Simulation summary

Crystal	Symmetry	Case	Functional	ΔE<sub>f</sub> [eV per atom]
AgCu2SbO4	Pm	-	r²SCAN+rVV10	-0.9
Ca<sub>5</sub>CAs<sub>2</sub>	P2<sub>1</sub>/c, monoclinic	-	r2SCAN	-0.8
MoCr3H4	P63/mmc	-	r2SCAN	0.1
fcc terbium trihydride	-	-	r2SCAN	-0.6
ScHfGe2N5	C2/m	-	r2SCAN	-1.0
TiGe<sub>3</sub>	Pmma, orthorhombic	-	r2SCAN	-0.2
In<sub>2</sub>AlN<sub>2</sub>	P2<sub>1</sub>, monoclinic	NM calculation	r2SCAN	-0.6
AlO(NO<sub>3</sub>)	P6<sub>3</sub>, hexagonal	-	r²SCAN+rVV10	-1.5
YRhGaSb<sub>3</sub>	P4/nmm, tetragonal	-	r²SCAN+rVV10	-0.6
half-Heusler YPdSb	-	-	r2SCAN	-1.2
NiMnTi2N4 (nickel manganese titanium nitride)	Pmm2	-	r2SCAN	-1.0
KNaTiF<sub>6</sub>	P312, trigonal	-	r2SCAN	-3.5